When the H–Ag complex (H_i–Ag_Si) in diamond cubic Si (Fd-3m, #227) (charge -1, spin 1/2, about Cs symmetry, nucleus: Si with 4 Si at 2.35 to 2.36 Å, 3.8 Å from the atom with the most spin, mean of 2 alike, the lower in axial coupling's size of 2 such) is calculated with DD-PBE0 on HSE06 geometries (remark: not fully relaxed), the integrated spin magnetization in the atom's Voronoi volume is 0.015 electrons.